## tetragonal LaNi4Zn2 [I4/mmm]
r2SCAN results
density of states within about 0.4 eV of the Fermi energy: 0.839 states/eV per atom

## trigonal LaIrZn [P31m], Al incorporated on the Zn sublattice (AlZn), 1 of 9 replaced
mBEEF results
density of states within about 0.4 eV of the Fermi energy: 0.497 states/eV per atom

## Ga5AlN3As3 [P3m1], Si substituting for Ga (site 5 of 5), 1 in 15
r2SCAN results
density of states within about 0.4 eV of the Fermi energy: 0.092 states/eV per atom

## orthorhombic TaTi3Si2Ge2 [Pmm2], Zr incorporated on the Ta sublattice (ZrTa), 1 of 4 replaced
PBEsol results
density of states within about 0.4 eV of the Fermi energy: 0.588 states/eV per atom

## hexagonal Hf2Ge [P-62m], neutral Hf vacancy (VHf) (11-fold site), 27 atoms/cell
optPBE-vdW results
density of states within about 0.4 eV of the Fermi energy: 0.695 states/eV per atom

## Ga4N3As [Pm], neutral As vacancy (site 1 of 2), 32-atom cell
PBEsol results
density of states within about 0.4 eV of the Fermi energy: 0.062 states/eV per atom

## cubic InNiGe [F-43m], neutral Ni-on-Ge antisite (NiGe), 24 atoms/cell
r²SCAN+rVV10 results
density of states within about 0.4 eV of the Fermi energy: 0.471 states/eV per atom

## tetragonal Pt2CuAl [P4/mmm], Ag incorporated on the Cu sublattice (AgCu), 1 of 8 replaced
PBEsol results
density of states within about 0.4 eV of the Fermi energy: 0.214 states/eV per atom

## HfZr3P3O [Immm]
PBEsol results
density of states within about 0.4 eV of the Fermi energy: 0.498 states/eV per atom

## NiAs-type AlAs [P63/mmc], Bi substituting for Al, 6.25% Bi
LDA results
density of states within about 0.4 eV of the Fermi energy: 0.259 states/eV per atom

## La6IrTe2 [P31m], P substituting for Te, 1 in 6
optPBE-vdW results
density of states within about 0.4 eV of the Fermi energy: 1.107 states/eV per atom

## rhombohedral Co3Cu5 [R-3m], Pd incorporated on the Cu sublattice (PdCu) (next to 6 Co and 6 Cu), with 20% palladium
AM05 results
density of states within about 0.4 eV of the Fermi energy: 0.897 states/eV per atom
spin polarization near the Fermi level: -61.58 %
M_tot per cell: 5.327 Bohr magnetons
largest local spin magnetic moment μ_spin: 1.731 Bohr magnetons

## cubic FeZrF6 [Fm-3m], neutral Zr vacancy (VZr), 32 atoms/cell
LDA results
density of states within about 0.4 eV of the Fermi energy: 0.395 states/eV per atom
spin polarization near the Fermi level: -33.37 %
M_tot per cell: 17.14 Bohr magnetons
largest local spin magnetic moment μ_spin: 3.938 Bohr magnetons

## rhombohedral HfNbV2C4 [R3m], Mn incorporated on the vanadium sublattice (Mn_V) (site 1 of 4), with 8.33% manganese
r2SCAN results
density of states within about 0.4 eV of the Fermi energy: 0.398 states/eV per atom
spin polarization near the Fermi level: 0.56 %
M_tot per cell: 2.917 Bohr magnetons
largest local spin magnetic moment μ_spin: 2.621 Bohr magnetons

## tetragonal MnCu3Al4 [P4/mmm], neutral Cu vacancy (VCu) (8-fold site), 32 atoms/cell
TM results
density of states within about 0.4 eV of the Fermi energy: 0.324 states/eV per atom
spin polarization near the Fermi level: -12.84 %
M_tot per cell: 10.81 Bohr magnetons
largest local spin magnetic moment μ_spin: 2.678 Bohr magnetons

## tetragonal Ca2Cu3ZnGa4 [P-4m2], neutral Ca-on-Ga antisite (CaGa) (site 2 of 3), 30 atoms/cell
optB88-vdW results
density of states within about 0.4 eV of the Fermi energy: 0.429 states/eV per atom

## tetragonal ScCrO4 [I41/amd]
PBEsol results
density of states within about 0.4 eV of the Fermi energy: 0.406 states/eV per atom
spin polarization near the Fermi level: 89.14 %
Voigt–Reuss–Hill shear modulus: 50.93 GPa
modulus of elasticity (Hill average): 138.1 GPa
stiffness matrix element C11: 237.7 GPa
stiffness matrix element C12: 101.3 GPa

## tetragonal CaNiAsN [P4/nmm], Sr incorporated on the Ca sublattice (SrCa), 1 of 8 replaced
v2-sregTM results
density of states within about 0.4 eV of the Fermi energy: 0.381 states/eV per atom

## monoclinic Sr2In3 [C2/m], Hg incorporated on the In sublattice (HgIn) (site 1 of 3), 1 of 18 replaced
HSE06 results
density of states within about 0.4 eV of the Fermi energy: 0.595 states/eV per atom

## tetragonal Nb14ZnSn [P4/mmm]
N12 results
density of states within about 0.4 eV of the Fermi energy: 1.101 states/eV per atom

## trigonal Ta3NbTi2C6 [P3m1], neutral Ta vacancy (VTa) (site 1 of 3), 48 atoms/cell
r²SCAN-L results
density of states within about 0.4 eV of the Fermi energy: 0.284 states/eV per atom

## hexagonal WMo2C3 [P-62m], Ge incorporated on the C sublattice (GeC), 1 of 18 replaced
TM results
density of states within about 0.4 eV of the Fermi energy: 0.234 states/eV per atom

## D022 NbPd3 [I4/mmm], Na incorporated on the Pd sublattice (NaPd) (site 1 of 2), 1 of 27 replaced
PBEsol results
density of states within about 0.4 eV of the Fermi energy: 0.513 states/eV per atom

## Rh2AuIn [P4/mmm]
PBEsol results
density of states within about 0.4 eV of the Fermi energy: 0.862 states/eV per atom